Calculated properties

At the DFT (PBE) level, Al₃N₂As (Cm, no. 8) shows a N(E) within ~0.4 eV of EF of 0.142 states/eV per atom.
At the DFT (PBEsol) level, a neutral nitrogen vacancy defect (next to 6 Nb) in WNb₂CN₂ (P3m1, no. 156) (24-atom host supercell) shows a N(E) within ~0.4 eV of EF of 0.317 states/eV per atom.
According to DFT (PBEsol), ordered In₀.₅Al₀.₅As₀.₅Sb₀.₅ (R3m, no. 160) has a N(E) within ~0.4 eV of EF of 0.421 states/eV per atom.
According to DFT (PBEsol), TiNiSi2 (P4/mmm) has a N(E) within ~0.4 eV of EF of 0.507 states/eV per atom, a Voigt–Reuss–Hill shear modulus of 53.39 GPa, a VRH-averaged elastic modulus E of 145.1 GPa, a second-order elastic constant C11 of 215.5 GPa, a second-order elastic constant C12 of 174.8 GPa and a second-order elastic constant C13 of 118.3 GPa.
At the BLYP level, TiCrCuS₄ (Imma, no. 74) shows a N(E) within ~0.4 eV of EF of 0.261 states/eV per atom, a spin polarisation of the electronic states near the Fermi level of 33.19 % and a highest spin moment of any atom of 2.705 μB.
According to DFT (PBEsol), a substitutional copper atom in Pd (6.25% Cu-doped) (remark: doubtful) has a N(E) within ~0.4 eV of EF of 1.489 states/eV per atom.
According to DFT (PBEsol), SnSi4C2Ge3 (Cm) has a N(E) within ~0.4 eV of EF of 0.077 states/eV per atom.
At the MS2 level, a neutral tantalum vacancy defect in ordered Ta₀.₅Nb₀.₅C (P3m1, no. 156) (36-atom host supercell) shows a N(E) within ~0.4 eV of EF of 0.570 states/eV per atom.